Calculated properties

We ran rev-vdW-DF2 on atomic H on C6H6-precovered Mo(110) (2.3 C6H6/nm²) (1.75 nm² surface supercell) and found that its Bader net charge Q_ads is -0.47 e, its Δφ on adsorption is 0.01 eV and its upper end of the adsorbate's harmonic vibrational spectrum is 1197 cm-1.